Computed values

Calculations on monoclinic SiGeN2O [P21, No. 4] (biaxially strained by +1% in the (100) plane) with GGA-PBEsol (remark: without LO-TO splitting) yield a top optical phonon of 981 cm⁻¹.
With GGA-PBEsol, we obtain for a sheet of TiTe2 (remark: without LO-TO splitting) a top optical phonon of 266 cm⁻¹.